We ran r2SCAN+rVV10 on P4S3I2 in I-42d and found that its electric field gradient (EFG) Vzz at iodine nuclei is 92.5 ×10²¹ V/m², its I quadrupolar asymmetry parameter ηQ is 0.14, its magnitude of e²qQ/h at the I site is 1538 MHz and its highest I NQR frequency is 460 MHz.
When Ba2MnTeSe2 in Pnma is calculated with r2SCAN+rVV10, the shear modulus G is 21.5 GPa, the Young modulus is 54.5 GPa, the lateral contraction ratio ν is 0.27, the ρ_calc is 5.32 g cm⁻³, the bulk modulus of elasticity is 39.4 GPa and the elastic anisotropy (universal index) is 0.12.
We ran DFT-HSE06 on Ga7BN8 in Cm and found that its computed VBM–CBM gap is 3.40 eV.
When TlBa2FeO5 in Cmc21 is calculated with DFT-r2SCAN, the average spin moment per Fe atom including induced moments is 4.84 μB.